First-principles data

gaseous Ir(acac)(C4H6) (name: (acetylacetonato)(butadiene)iridium) was studied in ωB97M-V without VV10//ωB97X-D3(BJ) (remark: not checked against measurements), where its mean static electronic polarizability equals 23.0 Å³. gaseous Pt(CO)3(NH3) (name: amminetricarbonylplatinum) was studied in ωB97M-V without VV10//ωB97X-D3(BJ) (remark: not checked against measurements), where its mean static electronic polarizability equals 14.5 Å³. gaseous CHF2O (name: difluoromethoxy radical) was studied in ωB97M-V without VV10//ωB97X-D3(BJ) (remark: not checked against measurements), where its mean static electronic polarizability equals 3.18 Å³. Within ωB97M-V without VV10//ωB97X-D3(BJ), gaseous GaMe2(OMe) (name: methoxodimethylgallium) (remark: not checked against measurements) is found to have a mean static electronic polarizability of 10.7 Å³. Within ωB97M-V without VV10//ωB97X-D3(BJ), gaseous Rh(EtCp)(cod) (name: (1,5-cyclooctadiene)(ethylcyclopentadienyl)rhodium) (remark: not checked against measurements) is found to have a mean static electronic polarizability of 29.3 Å³. gaseous AlCl2(SH) (name: dichloro(sulfanyl)aluminium) was studied in ωB97M-V without VV10//ωB97X-D3(BJ) (remark: not checked against measurements), where its mean static electronic polarizability equals 10.8 Å³. Within ωB97M-V without VV10//ωB97X-D3(BJ), gaseous PtCl(CO)2 (name: dicarbonylchloroplatinum) (remark: not checked against measurements) is found to have a mean static electronic polarizability of 12.0 Å³. Within ωB97M-V without VV10//ωB97X-D3(BJ), gaseous SiFCl2I (name: dichlorofluoroiodosilane) (remark: not checked against measurements) is found to have a mean static electronic polarizability of 12.5 Å³.